Simulation summary

1. orthorhombic Sc6Ni5Ge in Cmmm: DFT-r2SCAN volume 16.1 Å³/atom
2. orthorhombic NaCuCd2F8 in Cmmm: DFT-HSE06 calculated least direct gap 3.26 eV
3. triclinic CaSn2O5 in P-1: DFT-r2SCAN bulk over shear modulus 2.63, longitudinal sound speed 6.27 km/s, transverse sound speed 3.15 km/s, mean sound speed 3.53 km/s, Debye temperature 446 K, minimum lattice thermal conductivity 1.3 W/(m K)
4. La2NiPt3Sb4 in P-4m2: DFT-r2SCAN resistivity times mean free path along worst axis 47.5 ×10⁻¹⁶ Ω m²
5. monoclinic MnSb2O6Se in C2/c: r2SCAN+U Curie Weiss temperature -16 K
6. orthorhombic RuIr5 in Cmmm: DFT-r2SCAN plasma frequency 9.10 eV, rms Fermi velocity 7.40 ×10⁵ m/s, resistivity times mean free path 4.67 ×10⁻¹⁶ Ω m², lowest plasma frequency 8.32 eV, highest plasma frequency 9.65 eV, resistivity times mean free path along best axis 4.23 ×10⁻¹⁶ Ω m²
7. LiAgMn2Br6 in R3: r2SCAN+U+rVV10 shifted to the HSE06 gap onset of direct absorption at 1 per μm 4.41 eV, calculated onset above band gap 0.33 eV, onset of direct absorption at 10 per μm 4.72 eV, direct absorption at 589 nm 0.00 per μm, efficiency of an ideal solar cell 0.5 μm thick by direct absorption 0.0 %
8. NiPtSi in Pnma: DFT-r2SCAN mean Bader charge (Ni) -0.05 e, mean Bader charge (Pt) -1.19 e, mean Bader charge (Si) 1.25 e
9. tetragonal LaMnCoP2 in I-4m2: DFT-r2SCAN calculated band gap 0.00 eV
10. hexagonal ordered Cr2In0.5Ga0.5C in P-6m2: DFT-r2SCAN calculated band gap 0.00 eV
11. orthorhombic SrPa2N4 in Cmcm: DFT-r2SCAN energy above hull 67 meV/atom, cohesive energy 6.52 eV/atom, density 8.85 g/cm³, formation energy with spin-orbit coupling -1.728 eV/atom
12. orthorhombic TaRu3 in Pnma: DFT-r2SCAN colour CIELAB (L*) 85, colour CIELAB (a*) 0.00, colour CIELAB (b*) 1, colour CIELAB (C*) 1
13. cubic TiTaW2 in F-43m: DFT-r2SCAN energy of formation -0.02 eV/atom
14. orthorhombic Ba2Ag8Se7 in Pmn2_1: DFT-r2SCAN field gradient Vzz (Ba) -2.40 ×10²¹ V/m², field gradient's asymmetry (Ba) 0.77, quadrupole coupling size (Ba) 13.7 MHz, highest NQR line (Ba) 7.50 MHz
15. tetragonal Pd8Ge in I4/mmm: DFT-r2SCAN (remark: metallic, and in good metals electrons carry most of the heat) bulk over shear modulus 6.15, longitudinal sound speed 4.40 km/s, transverse sound speed 1.61 km/s, mean sound speed 1.83 km/s, Debye temperature 221 K, minimum lattice thermal conductivity 0.70 W/(m K)
16. monoclinic BaAgInP2 in C2/m: r2SCAN+rVV10 electron mass (along b) 0.12 m_e, electron mass (at 2° from a) 0.22 m_e, electron mass (at 2° from the normal to the ab plane) 0.33 m_e
17. monoclinic Rh7Bi4S4 in C2/m: DFT-r2SCAN elastic constant (C44) 18.0 GPa, elastic constant (C55) 48.2 GPa, elastic constant (C66) 27.5 GPa, elastic constant (C15) -8.1 GPa, elastic constant (C25) -4.7 GPa, elastic constant (C35) -19.0 GPa
18. cubic TaMn4Zn in F-43m: DFT-r2SCAN absorption of a small sphere in water (400 to 700 nm) 12 μm²/μm³, absorption of a small sphere in water (700 to 1350 nm) 3.0 μm²/μm³
19. orthorhombic Tl2PtF5 in Immm: DFT-HSE06 calculated least direct gap 2.58 eV
20. orthorhombic RbPbCuF6 in Imma: r2SCAN+U net moment 0.00 μB/atom
21. tetragonal Ti2Ni2IrPtAl2 in P-4m2: DFT-r2SCAN sizes of spin moments (with spin-orbit coupling, Ni) 0.53 μB
22. monoclinic ordered Sr2PBr0.5Cl0.5 in P2/m: r2SCAN+rVV10 elastic constant (C46) 3.1 GPa
23. Sr4ZnAl in P4/mmm: DFT-r2SCAN electrons per atom (filled shells, Zn 3d) 10, band centre from the Fermi level (filled shells, Zn 3d) -7.12 eV, electrons per atom (filled shells, Al 3p) 3.0, band centre from the Fermi level (filled shells, Al 3p) -1.10 eV
24. triclinic ordered Au2Sn0.5Ge0.5 in P-1: DFT-r2SCAN volume 20.2 Å³/atom
25. Sc8RuSn2 in Immm: DFT-r2SCAN states at the Fermi level 0.74 per eV per atom
26. Mg8PdGa2 in C2/m: DFT-r2SCAN volume 19.7 Å³/atom
27. thiospinel CuHf2S4: DFT-r2SCAN field gradient Vzz (Cu) 0.00 ×10²¹ V/m², field gradient Vzz (Hf) 4.08 ×10²¹ V/m², field gradient's asymmetry (Hf) 0.00, quadrupole coupling size (Hf) 333 MHz, highest NQR line (Hf) 71.3 MHz, field gradient Vzz (S) 2.43 ×10²¹ V/m²
28. CeHg3 in P63/mmc: DFT-r2SCAN plasma frequency 3.55 eV, rms Fermi velocity 4.18 ×10⁵ m/s, resistivity times mean free path 17.3 ×10⁻¹⁶ Ω m², lowest plasma frequency 3.32 eV, highest plasma frequency 3.67 eV, resistivity times mean free path along best axis 16.3 ×10⁻¹⁶ Ω m²
29. monoclinic InZrF5 in C2/c: DFT-r2SCAN density 3.88 g/cm³
30. triclinic Lu4Zr3O12 in P1: DFT-HSE06 calculated least direct gap 6.07 eV, calculated band gap with spin-orbit coupling 5.94 eV, calculated least direct gap with spin-orbit coupling 6.05 eV
31. tetragonal Cs2KNiF6 in I4/mmm: r2SCAN+U shifted to the HSE06 gap refractive index at 589 nm (across c) 1.56, refractive index at 589 nm (along c) 1.60
32. InGa5 in Immm: DFT-r2SCAN interband ε2 (0.5 eV) 205, interband ε2 (0.75 eV) 120, interband ε2 (1 eV) 90, interband ε2 (1.25 eV) 61, interband ε2 (1.5 eV) 46, interband ε2 (2 eV) 29